| Compound | System | Method | Voronoi atomic spin population ρ [electrons] |
|---|---|---|---|
| m-hafnium oxide | Ta_Hf-H_i, charge -1, spin 1/2, about C1 symmetry, nucleus: Ta with 1 H at 1.79 Å and 7 O at 2.07 to 2.31 Å, part of the defect and with the most spin | r²SCAN on HSE06 geometries | 0.670 |